We ran hybrid DFT (HSE06) on a (11-20)-oriented surface of Al2NiSr (space group R-3m) (8.3 Å thick) and found that its density of states within about 0.2 eV of the Fermi level is 0.491 states/eV per atom. When a neutral missing Ga atom (v_Ga) (site 3 of 4) in As7Ga8N (space group R3) (32-atom cell, μi = μi(pure element)) is calculated with DFT (r2SCAN), the formation energy is 2.10 eV. We ran DFT (PBEsol) on the (100) surface of SrV3O8 (space group C2/m) (4.3 Å film) and found that its largest spin moment on one atom is 0.379 μB. We ran hybrid DFT (HSE06) on a Zn dopant on a Ga site (Zn_Ga) (site 4 of 5) in As2Ga5InP4 (space group Cm) (1 of 15 replaced) (remark: doubtful: it includes the strain energy of another functional's geometry) and found that its substitution energy is 1.13 eV. When LaFe2AsN (space group Cmcm) is calculated with PBEsol+DMFT, the largest lasting moment of a d shell in the paramagnet is 0.592 μB, the largest instantaneous moment of a d shell is 1.942 μB and the mass enhancement of the quasiparticles is 1.737. When Au5Mg4Y (space group P4/mmm) is calculated with SOGGA11, the density of states within about 0.4 eV of the Fermi level is 0.370 states/eV per atom. We ran hybrid DFT (HSE06) on GeMg2O6Si (space group P21/c) and found that its formation energy is -2.41 eV/atom. When Rb2SrSe2O8 (space group R-3m) is calculated with PBE0, the calculated band gap is 6.81 eV. When Co2TaTe3 (space group P21/m) is calculated with r2SCAN+rVV10, the net magnetic moment is 0.41 μB/atom. When a (0001)-oriented surface of Ba3CaSr3 (space group P63/m) (10.3 Å thick) is calculated with DFT (r2SCAN), the mean distance to the nearest neighbour is 4.187 Å, the distance between the film's outermost nuclei is 7.177 Å and the shortest distance between two atoms is 4.068 Å. We ran DFT (r2SCAN) on a Pt dopant on a Ni site (Pt_Ni) in Ni4RhSc (space group F-43m) (1 of 16 replaced) and found that its density of states within about 0.4 eV of the Fermi level is 1.148 states/eV per atom, its spin polarisation near the Fermi level is -56.87 %, its net spin moment of the cell is 10.69 μB and its largest spin moment on one atom is 0.654 μB. We ran PET-OMat-S (machine-learned potential) on a (100)-oriented surface of BeCd2SeTe2 (space group I-4m2) (4.2 Å thick) and found that its surface energy is 0.20 J/m2.